DFT results

compound & symmetry & method & remark & ΔEf [eV per atom] \\
\hline
CoPt5 & P-62m, No. 189 & DFT-PBEsol & - & 0.0 \\
WTiC2 & P31m & TM & doubtful: it includes the strain energy of another functional's geometry & 0.0 \\